First-principles data

Ge dangling bond (backed by three Ge) with added H near the interface of GeO2 on Ge(001) (model 2), 0.0 Å on the germanium side of interface no. 2 by r2SCAN (remark: one site in one model; this method missed its lab check) => length of the Ge-H bond, charge 0 1.516 Å, harmonic Ge–H stretching wavenumber in charge state 0 2185 cm^-1, anharmonic ν̃(Ge–H) stretch, charge state 0 2122 cm^-1, harmonic Ge–deuterium stretch wavenumber, q = 0 1556 cm^-1, anharmonic Ge-deuterium stretching vibrational frequency in the 0 charge state 1524 cm^-1